Experimentally, ZrTiO4 (Pbcn) has a formation enthalpy of -2024.1 kJ/mol (298 K). Within GGA-PBEsol, ZrTiO4 (space group Pmn21) is found to have a heat of formation of -3.19 eV per atom.
Within PBE+D3(BJ), InAgCs₂Cl₆ double perovskite is found to have a heat of formation of -1.54 eV per atom.
MgBaLi₂As₂O₈ (space group P3̄, trigonal) was studied in GGA-PBEsol, where its heat of formation equals -2.14 eV per atom.
InGa3Sb4 (space group R3m) was studied in PET-MAD-S 1.6 (machine-learned potential), where its heat of formation equals -0.22 eV per atom.
Within PBE+D3(BJ), ZnSiCS (space group R3m, rhombohedral) (remark: doubtful: it includes the strain energy of another functional's geometry) is found to have a heat of formation of -0.24 eV per atom.
Within GGA-PBE, Ta₂BaO₆ (space group Pbam, orthorhombic) (remark: doubtful: it includes the strain energy of another functional's geometry) is found to have a heat of formation of -3.10 eV per atom.
Within PET-MAD-S 1.6 (machine-learned potential), Al₄P₂S₃ (space group P6̄m2, hexagonal) is found to have a heat of formation of -0.60 eV per atom.
In2GaAs3 (space group I-4m2) was studied in LDA, where its heat of formation equals -0.22 eV per atom.
ordered Cd₀.₇₅Zn₀.₂₅Te (space group Amm2, orthorhombic) was studied in r²SCAN, where its heat of formation equals -0.55 eV per atom.
ReMnHg₂O₆ (space group Fm3̄m, cubic) was studied in optB88-vdW (remark: not the ground state; doubtful: it includes the strain energy of another functional's geometry), where its heat of formation equals -1.27 eV per atom.
InAlSc₂N₄ (space group Cm, monoclinic) was studied in GGA-PBEsol, where its heat of formation equals -1.46 eV per atom.
A sheet of 3R-WS2 (space group R3m) (1 layer) was studied in optB88-vdW (remark: doubtful: it includes the strain energy of another functional's geometry), where its heat of formation equals -0.96 eV per atom.
Within r²SCAN, KRbS₃ (space group Cmc2₁, orthorhombic) is found to have a heat of formation of -0.98 eV per atom.
ordered Sn₀.₅Ge₀.₂₅Si₀.₂₅ (space group R3m, rhombohedral) was studied in GGA-PBE, where its heat of formation equals 0.10 eV per atom.
Within GGA-PBE, ScAlO3 (space group R3c) (remark: doubtful: it includes the strain energy of another functional's geometry) is found to have a heat of formation of -3.23 eV per atom.
GaIn₂PAs₂ (space group Cm, monoclinic) was studied in PET-MAD-S 1.6 (machine-learned potential), where its heat of formation equals -0.40 eV per atom.